First-principles data

We ran DFT-r2SCAN on Ge on Si's site next to P on Si's site in 4H-SiC (space group P63mc) (4H polytype, charge +1, Cs symmetry) and found that its interatomic distance d_P–C from the defect P, averaged over 4 adjacent C atoms is 1.817 Å and its net spin magnetic moment is 0 μ_B.